First-principles data

## ordered GeS<sub>0.5</sub>SeTe<sub>0.5</sub> (P3m1)
HISS+SOC results
theoretical band gap: 0.00 eV